Computed values

1. ordered Hf0.5Zr0.5O2 in P2_1/m, neutral missing hafnium atom, calculated in a cell of 24 atoms: revPBE net spin moment of the cell 4 μB, largest spin moment on one atom 0.416 μB
2. Ba2MnO3 in C2/c, neutral missing manganese atom, calculated in a cell of 24 atoms: PBE (remark: not the ground state) net spin moment of the cell 13 μB, largest spin moment on one atom 3.486 μB
3. CdHg2Se3 in P3m1, silver replacing mercury (site 1 of 2), 1 out of 8: HSE06 (remark: doubtful) net spin moment of the cell 0.000 μB, largest spin moment on one atom 0.000 μB
4. AlGa2P3 in I-4m2, neutral missing aluminum atom, calculated in a cell of 30 atoms: r2SCAN (remark: doubtful: the moment doesn't fit the electron count, so bands are partly filled on this k-mesh) net spin moment of the cell 2.787 μB, largest spin moment on one atom 0.210 μB
5. ordered Ge0.5Si2.5N4 in Pm, carbon replacing nitrogen (site 1 of 8), 1 out of 24: PBE net spin moment of the cell 1 μB, largest spin moment on one atom 0.356 μB
6. Cd3Mg3S5Se in P3m1, neutral missing magnesium atom (next to 1 S and 3 Se), calculated in a cell of 36 atoms: PBE net spin moment of the cell 1.986 μB, largest spin moment on one atom 0.291 μB
7. Hf3ZrO8 in I-42m, neutral H interstitial, 24-atom cell: AM05 (remark: doubtful) net spin moment of the cell 0.204 μB, largest spin moment on one atom 0.034 μB
8. GeN4Si2 in Cc, aluminum replacing silicon (site 2 of 2), 1 out of 8: PBE net spin moment of the cell 1 μB, largest spin moment on one atom 0.137 μB